Calculated properties

crystal; space group; case; functional; result
ScCuAs₂; #129; wavelength: 1550, thickness: 10; PBEsol; "b* component in CIE L*a*b* color space 0.00; C* 2; flat-surface solar absorptance 40 %; daylight transmittance at a film thickness of 10 nm 23 %; spectral width of the hyperbolic region 0.27 eV; 1550 nm reflectivity contrast between light polarizations 37 points"
PdAgCd₂; #225; wavelength: 633, thickness: 10; PBEsol; "b* component in CIE L*a*b* color space 37; C* 38; flat-surface solar absorptance 19 %; daylight transmittance at a film thickness of 10 nm 66 %; spectral width of the hyperbolic region 0.00 eV; 633 nm reflectivity contrast between light polarizations 0 points"
HfZr₂N₃; #139; wavelength: 633, thickness: 10; r²SCAN; "b* component in CIE L*a*b* color space 7; C* 7; flat-surface solar absorptance 15 %; visible light transmittance of a 10 nm thick film 54 %; spectral width of the hyperbolic region 0.14 eV"
LiZnGa; P3m1; wavelength: 300, thickness: 10; PBEsol; "b* component in CIE L*a*b* color space -2; C* 2; flat-surface solar absorptance 19 %; daylight transmittance at a film thickness of 10 nm 21 %; spectral width of the hyperbolic region 0.00 eV; 300 nm reflectivity contrast between light polarizations 20 points"
AgIBr; P-1; wavelength: 700, thickness: 10; r²SCAN; "b* component in CIE L*a*b* color space 15; C* 15; flat-surface solar absorptance 57 %; daylight transmittance at a film thickness of 10 nm 81 %; spectral width of the hyperbolic region 1.83 eV; 700 nm reflectivity contrast between light polarizations 55 points"
HfWB₂; #38; wavelength: 633, thickness: 10; PBEsol; "b* component in CIE L*a*b* color space 9; C* 9; flat-surface solar absorptance 43 %; daylight transmittance at a film thickness of 10 nm 22 %; spectral width of the hyperbolic region 0.00 eV; 633 nm reflectivity contrast between light polarizations 10 points"
CaMgZn; #62; wavelength: 350, thickness: 10; PBEsol; "b* component in CIE L*a*b* color space 7; C* 7; flat-surface solar absorptance 22 %; daylight transmittance at a film thickness of 10 nm 42 %; spectral width of the hyperbolic region 0.00 eV; 350 nm reflectivity contrast between light polarizations 4 points"
KNi₂In₉; #191; wavelength: 633, thickness: 10; PBEsol; "b* component in CIE L*a*b* color space 1; C* 1; flat-surface solar absorptance 30 %; daylight transmittance at a film thickness of 10 nm 18 %; spectral width of the hyperbolic region 0.00 eV; 633 nm reflectivity contrast between light polarizations 14 points"
Zr₆RuTe₂; #189; wavelength: 633, thickness: 10; r²SCAN; "b* component in CIE L*a*b* color space 3; C* 3; flat-surface solar absorptance 42 %; daylight transmittance at a film thickness of 10 nm 21 %; spectral width of the hyperbolic region 0.00 eV; 633 nm reflectivity contrast between light polarizations 2 points"
In2MoS2; P-6m2; wavelength: 633, thickness: 10; r²SCAN+rVV10; "b* component in CIE L*a*b* color space 1; C* 6; flat-surface solar absorptance 32 %; daylight transmittance at a film thickness of 10 nm 34 %; spectral width of the hyperbolic region 0.11 eV; 633 nm reflectivity contrast between light polarizations 1 points"
YCuSi; P63/mmc; wavelength: 633, thickness: 10; PBEsol; "b* component in CIE L*a*b* color space 11; C* 18; flat-surface solar absorptance 45 %; daylight transmittance at a film thickness of 10 nm 49 %; spectral width of the hyperbolic region 0.09 eV; 633 nm reflectivity contrast between light polarizations 9 points"
Nb₇Mo₂Pd; #166; wavelength: 633, thickness: 10; r²SCAN; "b* component in CIE L*a*b* color space 4; C* 5; flat-surface solar absorptance 29 %; daylight transmittance at a film thickness of 10 nm 18 %; spectral width of the hyperbolic region 0.00 eV; 633 nm reflectivity contrast between light polarizations 0 points"
Li2Pt3Al6; P-3m1; wavelength: 633, thickness: 10; PBEsol; "b* component in CIE L*a*b* color space 35; C* 46; flat-surface solar absorptance 27 %; visible light transmittance of a 10 nm thick film 77 %; spectral width of the hyperbolic region 0.00 eV"
TlTaSe₂; #194; wavelength: 633, thickness: 200; PBEsol; "b* component in CIE L*a*b* color space 2; C* 2; flat-surface solar absorptance 57 %; daylight transmittance at a film thickness of 200 nm 0.0 %; spectral width of the hyperbolic region 0.16 eV; 633 nm reflectivity contrast between light polarizations 11 points"
CaGaAl; #187; wavelength: 300, thickness: 10; PBEsol; "b* component in CIE L*a*b* color space 12; C* 12; flat-surface solar absorptance 37 %; daylight transmittance at a film thickness of 10 nm 25 %; spectral width of the hyperbolic region 0.37 eV; 300 nm reflectivity contrast between light polarizations 24 points"
Mg2B; Pnma; wavelength: 250, thickness: 10; PBEsol; "b* component in CIE L*a*b* color space -3; C* 3; flat-surface solar absorptance 37 %; daylight transmittance at a film thickness of 10 nm 15 %; spectral width of the hyperbolic region 0.80 eV; 250 nm reflectivity contrast between light polarizations 5 points"
Th₂Pb; #140; wavelength: 633, thickness: 10; r²SCAN; "b* component in CIE L*a*b* color space 2; C* 3; flat-surface solar absorptance 39 %; daylight transmittance at a film thickness of 10 nm 19 %; spectral width of the hyperbolic region 0.00 eV; 633 nm reflectivity contrast between light polarizations 11 points"
KZr₂CO₂; #164; wavelength: 633, thickness: 10; r²SCAN; "b* component in CIE L*a*b* color space -21; C* 22; flat-surface solar absorptance 54 %; daylight transmittance at a film thickness of 10 nm 66 %; spectral width of the hyperbolic region 1.45 eV; 633 nm reflectivity contrast between light polarizations 31 points"
NaBaPt₂P₂; #187; wavelength: 532, thickness: 10; PBEsol; "b* component in CIE L*a*b* color space 23; C* 25; flat-surface solar absorptance 45 %; daylight transmittance at a film thickness of 10 nm 53 %; spectral width of the hyperbolic region 0.49 eV; 532 nm reflectivity contrast between light polarizations 58 points"
Os₂BeSi; #225; wavelength: 400, thickness: 10; r²SCAN; "b* component in CIE L*a*b* color space 63; C* 64; flat-surface solar absorptance 21 %; visible light transmittance of a 10 nm thick film 63 %; spectral width of the hyperbolic region 0.00 eV"
Ca₃Ni₂; #139; wavelength: 633, thickness: 10; r²SCAN; "b* component in CIE L*a*b* color space 8; C* 10; flat-surface solar absorptance 44 %; daylight transmittance at a film thickness of 10 nm 48 %; spectral width of the hyperbolic region 0.00 eV; 633 nm reflectivity contrast between light polarizations 3 points"
Ca2Mo3N7; P-421m; wavelength: 555, thickness: 200; r²SCAN; "b* component in CIE L*a*b* color space -6; C* 6; flat-surface solar absorptance 75 %; daylight transmittance at a film thickness of 200 nm 12 %; spectral width of the hyperbolic region 0.28 eV; 555 nm reflectivity contrast between light polarizations 1 points"
Mg₂AuAl₃; #194; wavelength: 300, thickness: 10; PBEsol; "b* component in CIE L*a*b* color space 0.00; C* 1; flat-surface solar absorptance 24 %; daylight transmittance at a film thickness of 10 nm 13 %; spectral width of the hyperbolic region 0.00 eV; 300 nm reflectivity contrast between light polarizations 1 points"
Sr₂IrSiC₆; #187; wavelength: 633, thickness: 10; PBEsol; "b* component in CIE L*a*b* color space 5; C* 14; flat-surface solar absorptance 45 %; daylight transmittance at a film thickness of 10 nm 59 %; spectral width of the hyperbolic region 0.69 eV; 633 nm reflectivity contrast between light polarizations 56 points"
ZrSBr; #59; wavelength: 633, thickness: 10; r²SCAN+rVV10; "b* component in CIE L*a*b* color space 6; C* 21; flat-surface solar absorptance 58 %; visible light transmittance of a 10 nm thick film 85 %; spectral width of the hyperbolic region 1.91 eV"
Pb₃Zn₁₇S₁₇; #156; wavelength: 555, thickness: 200; r²SCAN; "b* component in CIE L*a*b* color space -1; C* 1; flat-surface solar absorptance 75 %; daylight transmittance at a film thickness of 200 nm 4 %; spectral width of the hyperbolic region 0.41 eV; 555 nm reflectivity contrast between light polarizations 21 points"
ThAsN; #139; wavelength: 1064, thickness: 10; r²SCAN; "b* component in CIE L*a*b* color space 44; C* 44; flat-surface solar absorptance 41 %; daylight transmittance at a film thickness of 10 nm 86 %; spectral width of the hyperbolic region 2.10 eV; 1064 nm reflectivity contrast between light polarizations 69 points"
Sr2TaTcO6; Fm-3m; wavelength: 633, thickness: 10; PBEsol; "b* component in CIE L*a*b* color space -15; C* 17; flat-surface solar absorptance 68 %; visible light transmittance of a 10 nm thick film 75 %; spectral width of the hyperbolic region 0.00 eV"
ScIr₂Al; #225; wavelength: 633, thickness: 10; PBEsol; "b* component in CIE L*a*b* color space 27; C* 27; flat-surface solar absorptance 43 %; daylight transmittance at a film thickness of 10 nm 30 %; spectral width of the hyperbolic region 0.00 eV; 633 nm reflectivity contrast between light polarizations 0 points"
Sc2TaAlC2; P63/mmc; wavelength: 633, thickness: 10; PBEsol; "b* component in CIE L*a*b* color space 2; C* 5; flat-surface solar absorptance 44 %; daylight transmittance at a film thickness of 10 nm 34 %; spectral width of the hyperbolic region 0.40 eV; 633 nm reflectivity contrast between light polarizations 2 points"
LiMgGa2; I4/mmm; wavelength: 207, thickness: 10; r²SCAN; "b* component in CIE L*a*b* color space 1; C* 6; flat-surface solar absorptance 17 %; daylight transmittance at a film thickness of 10 nm 30 %; spectral width of the hyperbolic region 0.00 eV; 207 nm reflectivity contrast between light polarizations 5 points"
LiCaMg; #74; wavelength: 350, thickness: 10; PBEsol; "b* component in CIE L*a*b* color space 16; C* 16; flat-surface solar absorptance 19 %; daylight transmittance at a film thickness of 10 nm 64 %; spectral width of the hyperbolic region 0.00 eV; 350 nm reflectivity contrast between light polarizations 6 points"